TaNbO5 [C2/m], +2% uniaxial strain along [010] by PET-OMat-S (machine-learned potential) -> energy relative to the unstrained structure 10.79 meV atom⁻¹, uniaxial tensile stress (negative in compression) 11.82 GPa